Computed values

CdSnO$_{2}$ (cadmium tin oxide) (P4/nmm), under 1.5 GPa pressure
functional: r2SCAN+D3(BJ)
hole effective mass (harmonic mean over directions): 0.610 m₀

ordered InP$_{0.75}$As$_{0.25}$ (Amm2), +2% [001] uniaxial strain, lateral dimensions fixed
functional: MACE-MPA-0 (machine-learned potential)
strain energy per atom: 2.897 meV/atom
uniaxial stress (tension positive): 1.683 GPa

GeSnO4 (Cmmm), +3% uniaxial strain along [010], other dimensions held
functional: rigid-ion Morse (force field)
remark: without LO-TO splitting
highest phonon wavenumber at q = 0 (without LO–TO splitting): 879 cm⁻¹

Ba$_{2}$ZrTiO$_{6}$ (barium zirconium titanium oxide) (Fm$\bar{3}$m), under biaxial strain of -2% in the (001) plane
functional: rigid-ion Morse (force field)
frequency of the lowest Γ-point optical mode (negative values denote imaginary frequencies): 121.3 cm⁻¹

H$_{2}$PtO$_{2}$ (P$\bar{3}$m1)
functional: rev-vdW-DF2
volume: 8.9 Å^3/atom

CaSrNb2O6 (P4/mmm)
functional: DFT (PBE)
average DOS within approximately ±0.2 eV of the Fermi level: 0.237 states/eV per atom

copper(I) sulfide (Cu$_{2}$S) (I4$_{1}$/amd), under biaxial strain of +1.5% in the (001) plane
functional: DFT (PBEsol)
average DOS within approximately ±0.2 eV of the Fermi level: 0.073 states/eV per atom
strain energy per atom: 1.482 meV/atom
average in-plane stress (tensile positive): 1.099 GPa

InGa3S4 (P3m1)
functional: PBE+D3(BJ)
electron band mass: 0.18 m₀

ordered In$_{1.5}$Ga$_{0.5}$S$_{3}$ (R3), +1.5% [11$\bar{2}$0] uniaxial strain, lateral dimensions fixed
functional: DFT (PBE)
mean nearest-neighbour distance: 2.535 angstrom
smallest first-neighbour distance of gallium: 2.449 angstrom
d$_{max}$ from Ga to its first coordination shell: 2.616 angstrom

TaWS$_{2}$Se$_{2}$, two-dimensional structure, biaxially strained in plane by +0.5%
functional: DFT (PBEsol)
average DOS within approximately ±0.2 eV of the Fermi level: 0.475 states/eV per atom
strain energy per atom: 0.592 meV/atom
average in-plane stress (tensile positive): 0.763 N/m

NaLaHf$_{2}$Se$_{6}$ (sodium lanthanum hafnium selenide) (Amm2)
functional: DFT (PBE)
calculated energy band gap: 0.39 eV

defect chalcopyrite mercury gallium selenide (I$\bar{4}$)
functional: DFT (PBE)
electron band mass: 0.11 m₀